With PET-OMAD-S+D3(BJ) (machine-learned potential), we obtain for LiGaSTe (#9) a formation energy from the elements of -0.82 eV atom⁻¹.
Calculations on Ba3CaFeRuO9 (P3m1) with AM05 (remark: doubtful: it includes the strain energy of another functional's geometry) yield a formation energy from the elements of -2.29 eV atom⁻¹.
Calculations on AuGeP (#156) with r²SCAN yield a formation energy from the elements of 0.13 eV atom⁻¹.
With r²SCAN, we obtain for LuGeS (P4/nmm) a formation energy from the elements of -1.45 eV atom⁻¹.